Calculated properties

At the GGA-PBEsol level, a (11-20)-oriented surface of wurtzite indium antimonide (P63mc) (thickness t = 9.2 Å) shows an ionization potential of 4.80 eV. Experimentally, InSb (F-43m) has an ionisation energy of 4.77 eV (photothreshold).
According to revPBE, an ultrathin sheet of PtS2 (platinum disulfide) has an ionization potential of 6.13 eV.
At the GGA-PBEsol level, a (110)-oriented surface of Sc2GaN3 (I4/mmm) (thickness t = 6.6 Å) shows an ionization potential of 3.92 eV.
At the HSE level, a (100)-oriented surface of ordered Hf0.5Ti0.5O2 (I-4m2) (thickness t = 7.8 Å) shows an ionization potential of 7.90 eV.